Calculated properties

trigonal Ga₃Ir₂ in P3̄m1, trigonal by DFT (r2SCAN) → bulk modulus B 188 GPa